First-principles data

r2SCAN run on cubic strontium titanium oxide, Re_Sr (remark: the spin is unsure) finished: Re local moment for q = +1 (PAW sphere) = 1.78 μ_B